Simulation summary

| formula | case | functional | remark | valence-band shift ΔE_v relative to the undoped crystal, aligned at the host cores [eV] | valence-band-edge spectral weight after doping [%] | I share of the VB edge [%] | CBM energy of the doped crystal relative to the pristine CBM, after alignment at the host cores [eV] | spectral weight P_Km(k) of the conduction band edge state [%] | iodine character of the conduction band edge [%] |
|---|---|---|---|---|---|---|---|---|---|
| ZnSe:I (F-43m, N_I = 6.9×10²⁰ cm⁻³, 3.12% of Se sites) | periodically repeated neutral dopants, lattice constants fixed at the undoped r2SCAN values, no SOC | DFT (r2SCAN) | not checked against measurements | -0.047 | 98 | 1.5 | -0.026 | 99 | 0.9 |